Calculated properties

With transition-state theory on rev-vdW-DF2//r2SCAN+rVV10, we obtain for the ligand transfer F* + Si(CH3)4 → CH3* + SiF(CH3)3, which hands CH3 to a top La atom (originally bonded to 9 F) on LaF₃(0001) surface (1.33 nm² cell) (remark: r2SCAN+rVV10 missed its lab check on barriers) a log10 r (r in s⁻¹ per free site) from the gas phase at 1 Torr, 150 °C of -21.0, a log10 r (r in s⁻¹ per free site) from the gas phase at 1 Torr, 250 °C of -16.8, a log10 r (r in s⁻¹ per free site) from the gas phase at 1 Torr, 350 °C of -14.0, a log10 of the surface reaction rate constant in s⁻¹ at 150 °C, from the adsorbed state of -13.1, a log10 of the surface reaction rate constant in s⁻¹ at 250 °C, from the adsorbed state of -8.3 and a log10 of the surface reaction rate constant in s⁻¹ at 350 °C, from the adsorbed state of -5.1. Calculations on an O-vacancy complex with 2 N in place of 2 neighboring O, near the interface between amorphous HfO₂ and the amorphous In₂O₃ beneath it (0.0 Å into the amorphous HfO2 from interface 1) with TASK (remark: one site in one model; a metastable level in HSE06; the defect moves or rebonds away from this site; includes a wider rearrangement of the stack; the same calculation in HSE06 missed its lab check) yield a (+1/0) charge transition level above the a-In₂O₃ VBM of 1.14 eV. Calculations on an O atom (bonded to 2 Si at 1.61 to 1.69 Å with an angle of 157°; 1.7 Å from the defect's centre; 0.1 Å into the amorphous SiO2 from the Si0.75Ge0.25/SiO2 interface at the channel's lower face) at a Si dangling bond (backed by two Ge and one O) (charge -1; at the Si0.75Ge0.25/SiO2 interface at the channel's lower face) in a stack of HfO₂/SiO₂ on (001) Si₀.₇₅Ge₀.₂₅ coherently strained to silicon with HSE06 ΔSCF (remark: atoms' shifts narrowly missed their lab check; one small model of the interface; the alloy is an ordered stand-in) yield an E_B(O 1s) − mean E_B(O 1s, interior of defect-free a-SiO₂ on the upper channel face) of -2.23 eV. With r2SCAN ΔSCF on r2SCAN+rVV10 geometries, we obtain for a C atom (in CH3; bonded to 3 H, and to Si of the surface) of reacted InMe3 (split into C2H6In (on Si and Ti) and CH3 (on Si)) on clean C54-TiSi₂(001) (coverage 0.64 per nm²) (remark: its lab check passed, but had no case like this; the thin slab distorts; the surface is metastable, as it has a lower form; other products may be lower) a C 1s BE (vs. E_F, one-point calibration to experiment) of 284.16 eV. Calculations on the isolated neutral Sr–Lu diatomic system (lowest electronic state found) with scalar-relativistic r2SCAN yield an energy of the highest occupied orbital at an internuclear distance of 2.4 Å of -2.88 eV, an energy of the highest occupied orbital at an internuclear distance of 2.6 Å of -2.96 eV, an energy of the highest occupied orbital at an internuclear distance of 2.8 Å of -3.01 eV and an energy of the highest occupied orbital at an internuclear distance of 3 Å of -3.09 eV. With B3LYP-D4/C-PCM, we obtain for transition state 2 for aqueous-phase rupture of the Si–O bond by H₃PO₄ plus H₃O⁺ in a Si(OH)₂F-OSiH₃ cluster representing SiO₂ (3 further explicit waters, etchant at 1 mol/L, its parts already together, associative path; at this point: 2 H transfers) an internuclear distance of the scissile Si–O bond to the leaving group of 1.822 Å and a magnitude of the imaginary vibrational frequency of 742 cm^-1. Calculations on WCl5 adsorbed on a full inhibitor layer of bis(dimethylamino)dimethylsilane (bound by SiMe2(NMe2)2 + H* → SiC4H12N* + C2H7N; 1.8 per nm²), less one molecule per cell, on amorphous Al2O3 with 7.2 OH per nm² (1.11 nm² cell) with optB88-vdW//r2SCAN+rVV10 (remark: not checked against measurements; includes a rearrangement of the surface; one patch of a glass that a learned potential made; the slab has a lower form) yield a ΔE_ads for the molecularly adsorbed state (negative = stable) of -1.93 eV. Calculations on the gas-phase dissociative electron attachment e⁻ + MoO2EtCl → Mo(O)EtCl⁻ (rearranged) + O with B2GP-PLYP-D3(BJ)//ωB97X-D3(BJ) (remark: not checked against measurements) yield an E_th (thermochemical, 0 K) of 4.34 eV. Calculations on the gas-phase reaction F2 → 2 F with a collision-limit estimate on CCSD(T)//PBE0-D3(BJ) with Lindemann falloff (remark: not checked against measurements) yield an upper-limit log10 k (k in s⁻¹) at 300 °C with 100 Pa of N₂ as bath gas of -6.0. Calculations on a C atom (bonded to O and 2 C, and to Ru of the surface; C-O 1.39 Å, C-C 1.47 to 1.52 Å, C-surface Ru 2.19 Å) of intact adsorbed hexafluoroacetylacetone (enol) on bare Ru(0001) (coverage 0.99 per nm²) with r2SCAN+rVV10 yield a height above the topmost non-hydrogen atom of the adsorbate-free surface of 2.0 Å. With r2SCAN+rVV10, we obtain for Li-Ti co-doped wurtzite AlN with 8.33% Li and 16.7% Ti on the cation sites (stress-free, one quasi-random Al36Ti8Li4N48 cell) (remark: this method missed its lab check) an ordinary component of the high-frequency dielectric tensor, E ⊥ c of 4.96 and an optical dielectric constant along the c-axis of 5.25. Calculations on an O vacancy (charge +2; 2.0 Å into the amorphous Al2O3 from the interface; nearest its centre are In at 2.5 Å, Al at 2.5 Å and O at 2.5 Å) in a stack of a-Al₂O₃ on a-InGaZnO₄ with PBEsol on HSE06 geometries (remark: atoms' shifts narrowly missed their lab check; one small model of the interface; includes a wider rearrangement of the stack) yield a defect-induced O 1s XPS binding energy shift in the initial-state approximation for the one atom of the higher-valued of 2 types located 2.8 Å from the center of the defect of 0.65 eV, a defect-induced initial-state O 1s CLS of a single atom at 2.9 Å from the centre of the defect of 0.44 eV, a defect-induced initial-state Al 2p CLS of a single atom at 3.0 Å from the centre of the defect of 0.59 eV, a defect-induced initial-state O 1s CLS of a single atom at 3.0 Å from the centre of the defect of 0.37 eV, a defect-induced O 1s XPS binding energy shift in the initial-state approximation for an atom located 3.1 Å from the center of the defect, ranked 3rd of the 3 types there in descending order of value of 0.26 eV and a defect-induced initial-state O 1s binding-energy shift for one atom 3.1 Å from the defect center (2nd highest value among 3 site types at that distance) of 0.44 eV. Calculations on the reaction Hf* + 4 F* + 2 HBr(g) → Hf vacancy + HfF2Br2(g) + 2 HF(g) at a top Hf atom (originally bonded to 6 F) on HfF₄(100) surface (1.52 nm² cell) with rev-vdW-DF2//r2SCAN+rVV10 (remark: r2SCAN+rVV10 missed its lab check on which materials etch) yield an overall reaction energy per removed atom of 3.13 eV. With DD-r2SCAN, we obtain for indium-site tungsten in ZnGaInO₄ (P2/m) (with its cations ordered, in its lowest form at each charge) (remark: a doubtful state; its two charges lie on unlike sites or axes; not checked against measurements) a transition level ε(2+/3+) measured from the VBM of 2.37 eV, a pressure coefficient of ε(+3/+2) − E_V of -43 meV/GPa and a ∂(E_CBM − ε(+3/+2))/∂P of 66 meV/GPa. Calculations on the gas-phase reaction As(vinyl)3 → AsH(vinyl)2 + C2H2 with transition-state theory on PBE0-D3(BJ) (remark: not checked against measurements) yield a log10 of the high-pressure-limit unimolecular rate constant k∞ in s⁻¹ at 200 °C of -24.1, a log10 of the high-pressure-limit unimolecular rate constant k∞ in s⁻¹ at 300 °C of -17.6 and a log10 of the high-pressure-limit unimolecular rate constant k∞ in s⁻¹ at 400 °C of -13.1. With r2SCAN molecular dynamics, we obtain for one impact of a neutral 5 eV Cl atom on clean m-HfO₂(1̄11) (incident along the normal, aimed at a point 0.1 Å from the highest Hf atom, on a line that passes 1.69 Å from O at the top and 0.10 Å from Hf 0.9 Å below the top, slab at 0 K, at the moment of the greatest force on the projectile) (remark: one trajectory, not a mean) a total force on the impinging particle of 23.0 eV/Å, a d(projectile–nearest Hf) of 1.86 Å, a depth of the projectile relative to the highest host atom (positive below, negative above) of -0.94 Å and an E_k(projectile) of 0.05 eV. Calculations on the band of the scissor of NH2 bonded to Si (mixed with the antisymmetric deformation of CH3 bonded to N; one mode per cell) at the reacting site after the step N-H* + SiMe2(NMe2)2 → N-SiMe2(NMe2)* + HNMe2 on (0001) face of beta-Si₃N₄ carrying 6.0 NH₂ sites and 6.0 NH sites per nm² (1.5 nm² cell) with PBEsol (remark: not checked against measurements; the product may have lower forms; rough, from few k-points) yield an absolute IR intensity A per cell (E ∥ surface, both directions summed) of 6.1 km/mol. Calculations on the reaction [CH3O3S]* + Ru(EtCp)2 → EtCp* + [CH3O3S]Ru(EtCp) (Ru(EtCp)2 = bis(ethylcyclopentadienyl)ruthenium) at a full inhibitor layer of methanesulfonic acid (bound by MeSO3H + OH* → CH3SO3* + H2O; 0.7 per nm²) on model SiOCH: methylated a-SiO₂, 2.8 Si-CH₃ nm⁻², 1.4 OH nm⁻² (1.45 nm² cell, gas at 10 Pa) with transition-state theory on HSE06-D3(BJ)//r2SCAN+rVV10 (remark: not checked against measurements; a higher saddle may lie on the way; from a constrained structure, not a true saddle; one patch of a glass that a learned potential made; the slab may have a lower form; with estimated vibrations) yield a log10 of the first-order rate constant for reaction of the adsorbed species, in s⁻¹, at 250 °C of -27.5. With r2SCAN+rVV10//rev-vdW-DF2, we obtain for the surface reaction Mo(CH₂CHCH₂)(CH₂CHCH)_ads → Mo(CH₂CHCH₂)_ads + CH₂CHCH_ads over Mo(110) (remark: this method puts whole depositions too far uphill) a reaction energy with each species adsorbed separately of -0.03 eV. Calculations on gaseous Hf2(hmds)2(NMe2)4Cl2 (from the crystal with space group C2/c, 2 formula units per primitive cell) with rev-vdW-DF2 yield a dipole moment of 0.00 D, a mean bond length ⟨d(Hf–Cl)⟩ of 2.642 Å and a mean bond length ⟨d(Hf–N)⟩ of 2.040 Å. Calculations on the isolated neutral O–As diatomic system (lowest electronic state found, relative to the separate atoms) with scalar-relativistic PBE0 (remark: not checked against measurements) yield a pair interaction energy at an interatomic distance of 0.15 Å of 8896.6 eV, a pair interaction energy at an interatomic distance of 0.2 Å of 5085.2 eV, a pair interaction energy at an interatomic distance of 0.25 Å of 3239.0 eV, a pair interaction energy at an interatomic distance of 0.3 Å of 2180.9 eV, a pair interaction energy at an interatomic distance of 0.35 Å of 1477.9 eV and a pair interaction energy at an interatomic distance of 0.4 Å of 1026.7 eV. Calculations on SiH₂CH₂CHCH₂_ad → SiHCH₂CHCH₂_ad + H_ad on PtSi (011) (Si-terminated, axes b < a < c) with rev-vdW-DF2 (remark: this method missed its lab check) yield an energy barrier for the surface reaction from the adsorbed initial state of 0.31 eV. With rev-vdW-DF2 on r2SCAN+rVV10 geometries, we obtain for the reaction Si-O + HBr → Si-Br + H-O of one molecule with one Si-O bond in porous organosilicate glass (SiCOH) with a CH3:Si ratio of 2:3 (Si₂₇C₁₈O₄₅H₅₄ model) (mean over 3 typical bonds) (remark: barely checked against measurements; the glass is a bond-switching model; probably about 0.2 eV too low, to judge by coupled cluster on molecules) a transition-state energy relative to the gas-phase molecule and pristine glass of 1.12 eV and a transition-state energy above the molecule's lowest state beside the bond of 1.47 eV. Calculations on a Zn atom (neighbours O at 1.87, 1.93 and 2.01 Å; nearest metal Zn at 3.00 Å; 2.25 Å from the defect) at an O vacancy (charge +1; the missing O was bonded to 1 In, 1 Ga and 2 Zn; nearest metals Ga at 2.0 Å, Zn at 2.1 Å, Zn at 2.3 Å, In at 2.6 Å and Ga at 3.3 Å) in amorphous oxide with a metal composition of In:Ga:Zn = 3:1:2 with LAK on r2SCAN geometries (remark: a learned potential made the glass; this form is never the stable one in HSE06) yield a l = 0 component of the spin population in the atom's PAW augmentation sphere of 0.004 electrons, a p component of the local spin magnetization in the PAW sphere of 0.016 electrons and a d contribution to the atomic spin moment inside the PAW sphere of 0.013 electrons.